{"formula": "NiFe3P4", "sg": "Pm, #6", "xc": "r²SCAN", "Fe 3d projected DOS at the Fermi level (states/eV per Fe atom)": 0.41, "Ni 3d projected DOS at the Fermi level (states/eV per Ni atom)": 0.23, "P 3p projected DOS at the Fermi level (states/eV per P atom)": 0.11}
{"formula": "Zn2MgSr3", "sg": "P4/mmm, #123", "xc": "r²SCAN", "Sr 4d projected DOS at the Fermi level (states/eV per Sr atom)": 0.84, "Zn 3d projected DOS at the Fermi level (states/eV per Zn atom)": 0.005}
{"formula": "Fe3PtN", "sg": "Pm-3m", "xc": "r²SCAN", "Fe 3d projected DOS at the Fermi level (states/eV per Fe atom)": 0.90, "Pt 5d projected DOS at the Fermi level (states/eV per Pt atom)": 0.28, "N 2p projected DOS at the Fermi level (states/eV per N atom)": 0.11}
{"formula": "K3CuF7", "sg": "P4/mbm", "xc": "r²SCAN", "Cu 3d projected DOS at the Fermi level (states/eV per Cu atom)": 1.25, "F 2p projected DOS at the Fermi level (states/eV per F atom)": 0.76}
{"formula": "Ba3Bi2CdO9", "sg": "P-3m1", "xc": "r²SCAN", "Ba 5d projected DOS at the Fermi level (states/eV per Ba atom)": 0.002, "Bi 6s projected DOS at the Fermi level (states/eV per Bi atom)": 0.008, "Bi 6p projected DOS at the Fermi level (states/eV per Bi atom)": 0.006, "Cd 4d projected DOS at the Fermi level (states/eV per Cd atom)": 0.12, "O 2p projected DOS at the Fermi level (states/eV per O atom)": 0.12}
{"formula": "Zn5Mg4Sc", "sg": "P4/mmm, #123", "xc": "r²SCAN", "Sc 3d projected DOS at the Fermi level (states/eV per Sc atom)": 1.08, "Zn 3d projected DOS at the Fermi level (states/eV per Zn atom)": 0.006}
{"formula": "ScIrCuSi2", "sg": "I-4m2", "xc": "r²SCAN", "Sc 3d projected DOS at the Fermi level (states/eV per Sc atom)": 0.94, "Ir 5d projected DOS at the Fermi level (states/eV per Ir atom)": 0.74, "Cu 3d projected DOS at the Fermi level (states/eV per Cu atom)": 0.22, "Si 3p projected DOS at the Fermi level (states/eV per Si atom)": 0.34}
{"formula": "BaAg5", "sg": "F-43m", "xc": "r²SCAN", "Ba 5d projected DOS at the Fermi level (states/eV per Ba atom)": 1.76, "Ag 4d projected DOS at the Fermi level (states/eV per Ag atom)": 0.062}
{"formula": "HfFe6Ge6-type Sn6V6Lu", "xc": "r²SCAN", "Lu 5d projected DOS at the Fermi level (states/eV per Lu atom)": 0.14, "Lu 4f projected DOS at the Fermi level (states/eV per Lu atom)": 0.001, "V 3d projected DOS at the Fermi level (states/eV per V atom)": 0.49, "Sn 5s projected DOS at the Fermi level (states/eV per Sn atom)": 0.011, "Sn 5p projected DOS at the Fermi level (states/eV per Sn atom)": 0.092}
{"formula": "Sn2Ca6NSe", "sg": "Fm-3m, #225", "xc": "r2SCAN+rVV10", "Ca 3d projected DOS at the Fermi level (states/eV per Ca atom)": 0.34, "Sn 5s projected DOS at the Fermi level (states/eV per Sn atom)": 0.007, "Sn 5p projected DOS at the Fermi level (states/eV per Sn atom)": 1.73, "N 2p projected DOS at the Fermi level (states/eV per N atom)": 0.053, "Se 4p projected DOS at the Fermi level (states/eV per Se atom)": 0.053}
{"formula": "Rh5NiMn6", "sg": "Immm, #71", "xc": "r²SCAN", "Mn 3d projected DOS at the Fermi level (states/eV per Mn atom)": 0.41, "Ni 3d projected DOS at the Fermi level (states/eV per Ni atom)": 0.14, "Rh 4d projected DOS at the Fermi level (states/eV per Rh atom)": 0.67}
{"formula": "ordered SrMg0.8Zn0.2", "sg": "P4/mmm, #123", "xc": "r²SCAN", "Sr 4d projected DOS at the Fermi level (states/eV per Sr atom)": 0.98, "Zn 3d projected DOS at the Fermi level (states/eV per Zn atom)": 0.005}